Simulation summary

According to r2SCAN, the fluorine-vacancy pair (F_O–Vac_O) in cubic yttrium oxide in Ia-3, No. 206 (q = +1) has a Bader charge on a single Y atom at 3.8 Å from the defect centre, the lower of 2 distinct values there of 2.09 e, a q_Bader(Y) for one atom 3.8 Å from the defect center (higher of 2 distinct values at this distance) of 2.20 e, an average Bader charge of 2 O atoms 4.2 Å from the defect center of -1.48 e, an average Bader charge of 2 O atoms 4.3 Å from the defect center of -1.48 e, a Bader charge of one O atom 5.1 Å from the defect center of -1.46 e and a Bader charge of one O atom 5.9 Å from the defect center of -1.46 e.
According to rev-vdW-DF2, one Y atom on substrate-free monolayer 1H-TaS2 with one vacant Ta site (at its landing site) has a Bader effective charge of Y, positive for electron loss of 1.83 e, a Hirshfeld-partitioned spin magnetization on Y of 0.00 μ_B, a net spin moment of 0 μ_B and a r_min(Y–S) of 2.49 Å.
According to r2SCAN+rVV10, one Y atom on free-standing monolayer 1H-MoS2 with one S vacancy in the upper face (where it lands from above) has a Bader effective charge of Y, positive for electron loss of 1.62 e, a Hirshfeld-partitioned spin magnetization on Y of 0.19 μ_B, a net spin moment of 1 μ_B, a r_min(Y–Mo) of 2.91 Å and a r_min(Y–S) of 2.91 Å.
At the r2SCAN level, amorphous Si3N4 with one added Y atom (net charge +1, mean of the cells) (remark: a learned potential made the glass; the guest binds to a flaw of the glass in some cells) shows a q_Bader(Y) at the starting point of migration of 2.05 e, a net spin moment at the initial site of the migration path of 0 μ_B, a closest-atom distance from Y at the starting site for migration of 2.27 Å and an E_strain of the glass (initial state of migration) of 4.58 eV.